DFT results

At the LAK ΔSCF on r²SCAN geometries level, the nearest metal to an H on metal at an O vacancy holding one H (charge -1; with two electrons trapped on metals) in InGaZnO4 (amorphous, low density, 5.24 g/cm³) (remark: not checked against measurements; a learned potential made the glass; some sites may ionize in a larger cell; most sites are probably less stable than at charge +1) shows a 1σ spread of the Zn 2p core-level binding-energy shift over 8 sites where that atom is Zn of 0.38 eV.